Simulation summary

## Ir$_2$SeSF$_2$ (Pm)
DFT-LDA results
remark: doubtful: it includes the strain energy of another functional's geometry
mixing energy relative to IrSF and IrSeF in the R3m structure: -0.400 meV atom⁻¹